{"formula": "copper chromium sulfide Cu2CrS4", "sg": "No. 111", "case": "ε_biax = -1% in the (001) plane", "xc": "DFT (LDA)", "wavenumber of the lowest-lying optical phonon at the Brillouin zone centre (negative if imaginary) [cm-1]": 94.97}
{"formula": "rhombohedral bismuth selenide", "case": "+2.4% uniaxial strain parallel to [11-20]", "xc": "r2SCAN+D3(BJ)", "wavenumber of the lowest-lying optical phonon at the Brillouin zone centre (negative if imaginary) [cm-1]": 38.97}
{"formula": "Nb3W2Mo", "sg": "P2/m", "xc": "DFT-PBEsol", "wavenumber of the lowest-lying optical phonon at the Brillouin zone centre (negative if imaginary) [cm-1]": 106.6}
{"formula": "CuGaSeTe", "sg": "No. 24", "case": "ε_biax = +2.4% in the (100) plane", "xc": "DFT (LDA)", "wavenumber of the lowest-lying optical phonon at the Brillouin zone centre (negative if imaginary) [cm-1]": 61.64}
{"formula": "ZnAl2SnN4", "sg": "I-4", "xc": "r2SCAN+D3(BJ)", "wavenumber of the lowest-lying optical phonon at the Brillouin zone centre (negative if imaginary) [cm-1]": 174.2, "average high-frequency dielectric constant": 5.254, "static refractive index n(0) averaged over directions": 2.292, "Δn (n_e − n_o)": -0.016}
{"formula": "OsSi2", "sg": "Fm-3m", "case": "on the lattice of FeSi2", "xc": "DFT-r2SCAN", "wavenumber of the lowest-lying optical phonon at the Brillouin zone centre (negative if imaginary) [cm-1]": 385.4}
{"formula": "magnesium zinc telluride MgZn3Te4", "sg": "No. 115", "xc": "DFT-PBEsol", "wavenumber of the lowest-lying optical phonon at the Brillouin zone centre (negative if imaginary) [cm-1]": 40.37}
{"formula": "rubidium magnesium bismuth chloride RbMgBiCl6", "sg": "No. 149", "xc": "DFT-r2SCAN", "wavenumber of the lowest-lying optical phonon at the Brillouin zone centre (negative if imaginary) [cm-1]": 33.00, "average high-frequency dielectric constant": 2.783, "static refractive index n(0) averaged over directions": 1.668, "Δn (n_e − n_o)": -0.138}
{"formula": "hexagonal diamond silicon", "xc": "SCC-DFTB (tight binding)", "wavenumber of the lowest-lying optical phonon at the Brillouin zone centre (negative if imaginary) [cm-1]": 125.6}
{"formula": "VRu2Zn", "sg": "Fm-3m", "case": "at 10 GPa", "xc": "DFT-PBEsol", "wavenumber of the lowest-lying optical phonon at the Brillouin zone centre (negative if imaginary) [cm-1]": 174.9}
{"formula": "calcium titanium oxide Ca2TiO4", "sg": "No. 55", "xc": "DFT-r2SCAN", "wavenumber of the lowest-lying optical phonon at the Brillouin zone centre (negative if imaginary) [cm-1]": -225.2, "average high-frequency dielectric constant": 4.335, "static refractive index n(0) averaged over directions": 2.082}
{"formula": "vanadium ruthenium cobalt silicide VRuCoSi3", "sg": "No. 160", "case": "ε_biax = -1% in the (0001) plane", "xc": "DFT-PBEsol", "wavenumber of the lowest-lying optical phonon at the Brillouin zone centre (negative if imaginary) [cm-1]": 158.1}
{"formula": "Al4P3As", "sg": "No. 38", "xc": "PET-MAD-S 1.6 (machine-learned potential)", "wavenumber of the lowest-lying optical phonon at the Brillouin zone centre (negative if imaginary) [cm-1]": 88.37, "lattice thermal conductivity (κ_xx + κ_yy + κ_zz)/3 at room temperature [W/mK]": 60.09, "lattice thermal conductivity (κ_xx + κ_yy + κ_zz)/3 at room temperature with one isotope per element [W/mK]": 60.09}
{"formula": "Mo4S3SeTe4", "sg": "No. 156", "case": "biaxially strained by +1.6% in the (0001) plane, cell otherwise fixed", "xc": "r2SCAN+rVV10", "wavenumber of the lowest-lying optical phonon at the Brillouin zone centre (negative if imaginary) [cm-1]": 14.64}
{"formula": "V6PtCd", "sg": "Pm-3", "xc": "MACE-MPA-0 (machine-learned potential)", "wavenumber of the lowest-lying optical phonon at the Brillouin zone centre (negative if imaginary) [cm-1]": 66.43}
{"formula": "ruthenium nickel germanide RuNi2Ge4", "sg": "No. 166", "xc": "MACE-MPA-0 (machine-learned potential)", "wavenumber of the lowest-lying optical phonon at the Brillouin zone centre (negative if imaginary) [cm-1]": 89.49}
{"formula": "GdAsO4", "sg": "I41/amd", "case": "+2.25% shear strain between [110] and [001]", "xc": "PET-OMat-S (machine-learned potential)", "wavenumber of the lowest-lying optical phonon at the Brillouin zone centre (negative if imaginary) [cm-1]": 84.35}
{"formula": "indium copper selenide InCuSe2", "sg": "No. 166", "xc": "PET-MAD-S 1.6 (machine-learned potential)", "wavenumber of the lowest-lying optical phonon at the Brillouin zone centre (negative if imaginary) [cm-1]": 62.29}
{"formula": "intermetallic NbSn2", "sg": "No. 140", "xc": "DFT-HSE06", "wavenumber of the lowest-lying optical phonon at the Brillouin zone centre (negative if imaginary) [cm-1]": 82.56}
{"formula": "intermetallic Hf2Rh", "sg": "No. 164", "xc": "SevenNet-l3i5 (machine-learned potential)", "wavenumber of the lowest-lying optical phonon at the Brillouin zone centre (negative if imaginary) [cm-1]": 56.80}
{"formula": "TaRuPt4", "sg": "F-43m", "case": "on the lattice of TaRuNi4", "xc": "DFT-HSE06", "wavenumber of the lowest-lying optical phonon at the Brillouin zone centre (negative if imaginary) [cm-1]": -117.5}
{"formula": "orthorhombic platinum silicide", "case": "+2% uniaxial strain parallel to [001]", "xc": "MACE-MPA-0 (machine-learned potential)", "wavenumber of the lowest-lying optical phonon at the Brillouin zone centre (negative if imaginary) [cm-1]": 23.94}
{"formula": "lanthanum manganese antimonide LaMn2Sb2", "sg": "No. 164", "xc": "DFT-PBEsol", "wavenumber of the lowest-lying optical phonon at the Brillouin zone centre (negative if imaginary) [cm-1]": 74.64}
{"formula": "lithium manganese antimonide LiMnSb", "sg": "No. 129", "xc": "DFT-PBEsol", "remark": "not the ground state", "wavenumber of the lowest-lying optical phonon at the Brillouin zone centre (negative if imaginary) [cm-1]": 56.56}